First-principles data

Task: estimate the r2SCAN meta-GGA result for the (110) surface of Ba2SnF8 in C2/m (ending in F over Ba).
Answer: E − E_VBM of occupied surface states 0.40 eV and mean of the two principal surface stresses (tension positive) 1.0 N/m

Q: What does r²SCAN+U give for the (110) surface plane of GaCrTeO6 in P42nm, tetragonal (outermost layer 3 O, subsurface Ga2Cr2Te2O6)?
A: The E − E_VBM of occupied surface states is 0.20 eV, the unoccupied surface-state position below the conduction band edge is 1.24 eV and the mean of the two principal surface stresses (tension positive) is 0.8 N/m.

Task: estimate the r2SCAN meta-GGA result for the (21-34) surface plane of Y6WO12 in R-3, rhombohedral (outermost layer 2 O, subsurface Y6WO8).
Answer: E − E_VBM of occupied surface states 0.97 eV, unoccupied surface-state position below the conduction band edge 0.13 eV and mean of the two principal surface stresses (tension positive) 0.4 N/m

Q: What does r2SCAN meta-GGA give for the (100) surface of CaGe4O9 in C2 (ending in O over Ge (out of GeO), O (out of GeO) and O)?
A: The E − E_VBM of occupied surface states is 1.10 eV and the mean of the two principal surface stresses (tension positive) is -0.3 N/m.

Task: estimate the r2SCAN meta-GGA result for the (110) surface plane of lutetium aluminum garnet in Ia-3d, cubic (outermost layer a half layer of Al, subsurface O).
Answer: E − E_VBM of occupied surface states 1.38 eV, unoccupied surface-state position below the conduction band edge 0.67 eV and mean of the two principal surface stresses (tension positive) -0.5 N/m

Q: What does r2SCAN meta-GGA give for the (013) surface plane of Cu2ZrF8 in I222, orthorhombic (outermost layer F, subsurface F and F)?
A: The E − E_VBM of occupied surface states is 0.19 eV, the unoccupied surface-state position below the conduction band edge is 0.12 eV and the mean of the two principal surface stresses (tension positive) is 0.3 N/m.

Q: What does r²SCAN+rVV10 give for the (10-10) surface of BaCa2Se3 in P-3m1 (ending in half a plane of BaSe over CaSe)?
A: The E − E_VBM of occupied surface states is 0.23 eV and the mean of the two principal surface stresses (tension positive) is 0.0 N/m.

Q: What does r2SCAN meta-GGA give for the (10-12) surface plane of LaCuO2 in P63/mmc, hexagonal (outermost layer a half layer of O, subsurface a half layer of O and CuO)?
A: The E − E_VBM of occupied surface states is 0.16 eV, the unoccupied surface-state position below the conduction band edge is 0.15 eV and the mean of the two principal surface stresses (tension positive) is 0.8 N/m.

Q: What does r²SCAN+U give for the (110) surface plane of dicalcium manganate in I41/acd, tetragonal (outermost layer O, subsurface Ca4Mn2O6)?
A: The E − E_VBM of occupied surface states is 0.68 eV and the mean of the two principal surface stresses (tension positive) is 1.7 N/m.

Task: estimate the r2SCAN meta-GGA result for the (11-22) surface plane of silicon dioxide in P6222, hexagonal (outermost layer O, subsurface Si).
Answer: E − E_VBM of occupied surface states 2.79 eV, unoccupied surface-state position below the conduction band edge 1.79 eV and mean of the two principal surface stresses (tension positive) 1.4 N/m

Task: estimate the r²SCAN+rVV10 result for the (100) surface plane of NiC6N2H4Br2 in Pmc21, orthorhombic (outermost layer a half layer of Br, subsurface NiC6N2H4).
Answer: E − E_VBM of occupied surface states 0.34 eV and mean of the two principal surface stresses (tension positive) 0.4 N/m

Task: estimate the r2SCAN meta-GGA result for the (0001) surface plane of Sc6IrO12 in R-3, rhombohedral (outermost layer 3 O, subsurface 3 O and 3 Sc).
Answer: E − E_VBM of occupied surface states 0.14 eV and mean of the two principal surface stresses (tension positive) 2.9 N/m

Task: estimate the r2SCAN meta-GGA result for the (001) surface plane of rubidium ruthenate in Pnma, orthorhombic (outermost layer Rb, subsurface 2 O).
Answer: E − E_VBM of occupied surface states 0.10 eV and mean of the two principal surface stresses (tension positive) 0.1 N/m

Task: estimate the r2SCAN meta-GGA result for the (10-10) surface plane of 6H-perovskite Ba3LaRu2O9 (outermost layer a half layer of Ba2La2, subsurface O).
Answer: E − E_VBM of occupied surface states 0.27 eV and mean of the two principal surface stresses (tension positive) 1.6 N/m

Q: What does r2SCAN meta-GGA give for the (110) surface plane of rock-salt cesium fluoride (outermost layer CsF, subsurface CsF)?
A: The E − E_VBM of occupied surface states is 0.33 eV and the mean of the two principal surface stresses (tension positive) is 0.3 N/m.

Task: estimate the r²SCAN+U result for the (121) surface of SmCoO3 in Pnma (ending in 4 O over O) (remark: 4f levels left out).
Answer: E − E_VBM of occupied surface states 0.58 eV and mean of the two principal surface stresses (tension positive) 1.4 N/m